| compound | system | functional | remark | nuclear quadrupole coupling constant C_Q of ¹⁷O [MHz] | asymmetry η_Q of the quadrupole coupling tensor |
|---|---|---|---|---|---|
| amorphous InGaZnO4 (a-InGaZnO4) | O atom (bonded to 2 In and 1 Ga; 3.93 Å from the defect) at an O vacancy (charge +2; the missing O was bonded to 1 Ga and 2 Zn; nearest metals Zn at 1.9 Å, Ga at 2.1 Å, Zn at 2.6 Å, Zn at 2.8 Å and Zn at 3.3 Å) | DFT-r2SCAN | such values missed their lab check; a learned potential made the glass | 5.43 | 0.53 |